W (space group Im-3m, cubic), substitutional Zn on the W site at the 1/2⟨111⟩ 71° mixed dislocation, Burgers vector 1/2⟨111⟩, line along ⟨111⟩, glide plane (110), one defect per 8.2 Å of line by r²SCAN on PBEsol geometries (remark: this method missed its lab check) → defect–dislocation interaction energy, with attraction counted as positive 0.98 eV
amorphous Ga2O3 (a-Ga2O3), O atom (neighbours Ga at 1.81 Å (which has 4 O), Ga at 1.91 Å (6 O), Ga at 1.95 Å (5 O)), defect-free, quenched sample 5, 1 eV broadening, energy scale calibrated to ZnO's measured peak by r²SCAN with half a core hole (remark: such values missed their lab check; a learned potential made the glass) → leading-edge position of the O K-edge XAS at σ_abs = 0.25 Mb 532.83 eV, O K-edge absorption centroid position in the 528–548 eV window 539.73 eV, O K-edge XAS peak position (1st of 4 peaks) 535.5 eV, position of the 2nd of 4 oxygen K-edge absorption peaks 537.4 eV, O K-edge XANES peak position (peak 3 of 4) 539.4 eV, O K-edge XAS peak position (4th of 4 peaks) 541.9 eV
step in which adsorbed Ti(CH3)2 and adsorbed H react to give adsorbed Ti(CH3) and adsorbed CH4 on Si/Ti-terminated Ti5Si3(0001) by harmonic transition-state theory on rev-vdW-DF2 (remark: this method missed its lab check on barriers; the program warned about an electronic state; only an estimate, as no saddle converged) → log₁₀(k_1/s⁻¹), forward step, per site with θ = 1 for each adsorbed reactant, T = 200 °C -6.6, log₁₀(k_1/s⁻¹), forward step, per site with θ = 1 for each adsorbed reactant, T = 300 °C -3.1, log₁₀(k_1/s⁻¹), forward step, per site with θ = 1 for each adsorbed reactant, T = 400 °C -0.6, lg(k_rev/s⁻¹) at 300 °C, site-normalised, unit coverages 7.7
bare InP(110) surface, reaction InMe3 → InMe2* + Me* (dissociative adsorption), 1.47 nm² cell by r²SCAN+rVV10 → zero-point energy correction to the adsorption energy before reaction 0.04 eV, change in the product's energy relative to the separated reactants on including ZPE 0.06 eV
bare wurtzite ZnO(10-10), ordered monolayer of the amine C10H6F17N (R-NH2 → RNH2*, R = 1H,1H,2H,2H-perfluorodecyl), 2.98 molecules per nm², 1 per cell by rev-vdW-DF2 (remark: not checked against measurements) → reaction energy per molecule relative to the uncoated surface and gas-phase molecules (negative = favorable) -2.15 eV, grafting energy per unit area from the vapour onto the ungrafted surface (negative = favourable) -6.4 eV/nm²
reaction Rh(acac)(cod)* + O* → Rh(cyclo[CH2CH2CHCHCH2CHCHCH])(acac)* + OH* on Rh(211), acac: acetylacetonate, cod: 1,5-cyclooctadiene by RPBE//rev-vdW-DF2 (remark: the barrier may be far too high, as the path may not begin at the reactant's lowest pose) → energy barrier measured from the isolated adsorbed reactants 1.79 eV
hydrogenated amorphous silicon, with 10% H (modelled as H12Si108), reaction Si-Si + HCl → Si-Cl + H-Si of one molecule with one Si-Si bond, at one 2.41 Å bond picked as typical, with the attacked Si bonded to 4 Si, and the leaving Si to 4 Si at angles of 90°, 107° and 118° to the bond by r²SCAN on r²SCAN+rVV10 geometries (remark: barely checked against measurements; a learned potential made the glass; other bonds change too; some cells of the glass have a lower form; probably about 0.2 eV too low, to judge by coupled cluster on molecules; the highest of 2 saddles) → transition-state energy relative to the gas-phase molecule and pristine glass 0.84 eV
fivefold site of GaF3(01-12), reaction GaH2* + F* + SiH4(g) → GaH3* + SiH3F(g) at a top Ga atom (originally bonded to 5 F), 2.01 nm² cell by HSE06-D3(BJ)//r²SCAN+rVV10 (remark: not checked against measurements; a state may be metastable) → reaction energy ΔE for taking up the ligand 0.12 eV